Calculated properties

[DFT (r2SCAN)] mitrofanovite Pt₃Te₄, tellurium-site nitrogen (site 2 of 2), 1 out of 16: substitution energy = 3.6 eV
[hybrid DFT (HSE06)] SrPuO₄(112̄0) slab (R3̄m), d_slab = 5.8 Å (remark: doubtful): ionization potential = 4.7 eV